compound & case & theory & remark & initial-state O 1s core-level binding energy shift relative to the O average in the defect-free film [eV] & O 1s binding energy shift in the initial-state approximation, relative to the same atom without the defect [eV] \\
\hline
amorphous In-Ga oxide (In:Ga = 1:5) & O atom (bonded to 4 Ga; 3.89 Å from the defect) at an O vacancy (charge +2; the missing O was bonded to 2 In and 2 Ga; nearest metals Ga at 2.0 Å, In at 2.4 Å, In at 3.0 Å, Ga at 3.1 Å and In at 3.3 Å) & r²SCAN & not checked against measurements; a learned potential made the glass; includes a lasting rearrangement of the glass; without the cell's charged background, about 0.2 eV higher per unit of positive charge; with the core hole its sign may differ & 0.32 & 0.31 \\
low-density a-InGaZnO4 (ρ = 5.24 g/cm³) & O atom (of a hydroxyl; neighbours In at 2.02 Å (which has 4 O), In at 2.12 Å (5 O); H at 0.996 Å; 1.0 Å from the defect) at interstitial H (charge +1; as a hydroxyl; nearest metals Zn at 2.4 Å, In at 2.5 Å, In at 2.7 Å, In at 2.7 Å and Zn at 3.6 Å) & r²SCAN & not checked against measurements; a learned potential made the glass; without the cell's charged background, about 0.2 eV higher per unit of positive charge; with the core hole its sign may differ & 0.49 & 1.12 \\
amorphous In-Ga-Zn-O (In:Ga:Zn = 10:1:1) & O atom (bonded to 4 In; 3.94 Å from the defect) at an O vacancy holding one H (charge +1; as H on metal; the missing O was bonded to 4 In; nearest metals In at 2.0 Å, In at 2.3 Å, In at 2.6 Å, In at 2.7 Å and Ga at 3.4 Å) & r²SCAN & not checked against measurements; a learned potential made the glass; without the cell's charged background, about 0.2 eV higher per unit of positive charge; with the core hole its sign may differ & 0.36 & 0.10 \\
amorphous In-Ga oxide (In:Ga = 1:2) & O atom (bonded to 2 In and 2 Ga; 2.59 Å from the defect) at interstitial H (charge -1; as a hydroxyl; nearest metals Ga at 2.3 Å, Ga at 2.6 Å, Ga at 2.7 Å, In at 2.8 Å and Ga at 3.1 Å) & r²SCAN & not checked against measurements; a learned potential made the glass; metals trap two of the electrons, and in HSE06 such forms are almost never as stable as charge +1; includes a lasting rearrangement of the glass; without the cell's charged background, about 0.2 eV higher per unit of positive charge; with the core hole its sign may differ & -0.04 & -0.27 \\